Calculated properties

When a lone Mo adatom on the W-alloyed Cu(111) surface, with W in 25% of top-layer sites is calculated with PBEsol (remark: the same calculation in r2SCAN+rVV10 missed its lab check on metal adatoms; the adatom is metastable, as it's lower once it enters or rearranges the surface; functionals disagree on its spin; the added element's arrangement is assumed), the adsorption energy relative to the free atom (negative = bound) is -5.059 eV. We ran PBEsol on a lone Cu adatom on the Zn-alloyed W(110) surface, with Zn in 25% of top-layer sites (remark: the same calculation in r2SCAN+rVV10 missed its lab check on metal adatoms; the added element's arrangement is assumed) and found that its adsorption energy relative to the free atom (negative = bound) is -3.852 eV. We ran RPBE on a single W adatom on Mo(110) under 3% of biaxial tension (remark: the same calculation in r2SCAN+rVV10 missed its lab check on metal adatoms) and found that its adsorption energy relative to the free atom (negative = bound) is -6.185 eV. When a single Mo adatom on a monolayer of Mo adopting the in-plane lattice of Ru(0001) is calculated with RPBE (remark: the same calculation in r2SCAN+rVV10 missed its lab check on metal adatoms; the added element's arrangement is assumed), the adsorption energy relative to the free atom (negative = bound) is -4.789 eV.